Calculated properties

[r²SCAN] low-density amorphous InGaZnO4 (4.75 g/cm³), In atom (bonded to 5 O; to 4 O without the defect; 2.79 Å from the defect) at interstitial H (charge -1; as a hydroxyl; nearest metals Ga at 2.4 Å, Zn at 2.6 Å, In at 2.8 Å, Zn at 3.3 Å and Zn at 3.4 Å) (remark: not checked against measurements; a learned potential made the glass; metals trap two of the electrons, and in HSE06 such forms are almost never as stable as charge +1; includes a lasting rearrangement of the glass; without the cell's charged background, about 0.2 eV higher per unit of positive charge; with the core hole its sign may differ): initial-state In 1s binding-energy shift (relative to its element's mean in the defect-free film) = 0.34 eV, initial-state In 1s binding-energy shift (relative to the same atom without the defect) = -0.10 eV